DFT results

Crystal & Space group & System & Method & Remark & Surface formation energy [J m⁻²] & observed \\
\hline
rock-salt ScN & Fm-3m & (110) surface, 6.4 Å film & CHGNet 0.3.0 (machine-learned potential) & - & 1.46 & - \\
ordered NiGe$_{0.5}$Si$_{0.5}$ & Pmn2$_1$ & (100)-oriented surface, film thickness 5.1 Å & PBE & - & 1.53 & - \\
cobalt & Fm$\bar{3}$m & (311)-oriented surface, film thickness 10.4 Å & MACE-MPA-0 (machine-learned potential) & - & 2.66 & Co (Fm-3m): mean surface energy = 2.282 J/m² (high temperature, near melting point) \\
Au2AgSn & P-6m2 & (11-20) surface, 4.2 Å film & PET-OMAD-S (machine-learned potential) & - & 0.78 & - \\
AlSiY & Cmcm & (110)-oriented surface, film thickness 7.4 Å & WC & doubtful: it includes the strain energy of another functional's geometry & 1.64 & - \\
tungsten phosphide & P$\bar{6}$m2 & (11$\bar{2}$0)-oriented surface, film thickness 8.0 Å & PBEsol & - & 2.69 & - \\
GeMgO$_2$ & Pnma & (001)-oriented surface, film thickness 10.1 Å & SCAN & doubtful: it includes the strain energy of another functional's geometry & 0.55 & - \\
gamma′-AlCu$_3$ & - & (100)-oriented surface, film thickness 6.3 Å & PET-OMat-S (machine-learned potential) & - & 1.36 & - \\
manganese monogermanide & P2$_1$3 & (001)-oriented surface, film thickness 9.4 Å & PBE & doubtful: it includes the strain energy of another functional's geometry & 1.38 & - \\
Cd$_2$HgSeTe$_2$ & Imm2 & (010)-oriented surface, film thickness 9.2 Å & PBE & - & 0.16 & - \\
Ca$_2$H$_6$Os & Fm$\bar{3}$m & (111)-oriented surface, film thickness 12.4 Å & PBE & doubtful: it includes the strain energy of another functional's geometry & 0.50 & - \\
ordered Ga$_{0.75}$Al$_{0.25}$P$_{0.5}$As$_{0.5}$ & Cm & (010)-oriented surface, film thickness 6.0 Å & PBE & - & 0.72 & - \\
Ga4PAsSb2 & Cm & (010) surface, 8.3 Å film & PET-OMat-S (machine-learned potential) & - & 0.47 & - \\
Zn3Si2GeN6 & P31m & (10-10) surface, 14.0 Å film & PBE & - & 0.99 & - \\
ZnCd2Se2Te & P3m1 & (11-20) surface, 8.8 Å film & PBE & - & 0.25 & - \\
Al$_2$As$_2$InP & Imm2 & (100)-oriented surface, film thickness 4.1 Å & PBE & - & 0.53 & - \\